When KTlMgBr4 (space group P21/m) is calculated with r2SCAN+rVV10, the mean Bader effective charge QB of K is 0.85 e, the mean Bader effective charge QB of Tl is 0.72 e, the mean Bader effective charge QB of Mg is 1.68 e and the mean Bader effective charge QB of Br is -0.81 e.
We ran r²SCAN on GaGePd6 (space group P4/mmm, tetragonal) and found that its mean Bader effective charge QB of Pd is -0.20 e, its mean Bader effective charge QB of Ga is 0.69 e and its mean Bader effective charge QB of Ge is 0.49 e.
We ran r²SCAN on Zr2Rh5InB2 (space group P4/mbm) and found that its mean Bader effective charge QB of Zr is 1.76 e, its mean Bader effective charge QB of Rh is -0.73 e, its mean Bader effective charge QB of In is 0.47 e and its mean Bader effective charge QB of B is -0.19 e.
When C10H14AuF3N5O2P (space group P-1, triclinic) is calculated with r2SCAN+rVV10, the mean Bader effective charge QB of Au is 0.10 e, the mean Bader effective charge QB of C is 0.64 e, the mean Bader effective charge QB of P is 2.09 e, the mean Bader effective charge QB of O is -1.27 e, the mean Bader effective charge QB of N is -1.31 e and the mean Bader effective charge QB of H is 0.18 e.
We ran r²SCAN on AlGa2Zn3 (space group P63/mmc, hexagonal) and found that its mean Bader effective charge QB of Zn is -0.05 e, its mean Bader effective charge QB of Ga is -0.05 e and its mean Bader effective charge QB of Al is 0.27 e.
We ran r2SCAN+rVV10 on Hf4PTe5 (space group C2/m) and found that its mean Bader effective charge QB of Hf is 1.71 e, its mean Bader effective charge QB of P is -2.11 e and its mean Bader effective charge QB of Te is -0.94 e.
We ran r²SCAN on Li2PbS2Se2Si (space group C2, monoclinic) and found that its mean Bader effective charge QB of Li is 0.89 e, its mean Bader effective charge QB of Pb is 1.09 e, its mean Bader effective charge QB of Si is 2.49 e, its mean Bader effective charge QB of Se is -1.27 e and its mean Bader effective charge QB of S is -1.41 e.
When CInZr6 (space group R-3, rhombohedral) is calculated with r²SCAN, the mean Bader effective charge QB of Zr is 0.65 e, the mean Bader effective charge QB of In is -1.49 e and the mean Bader effective charge QB of C is -2.39 e.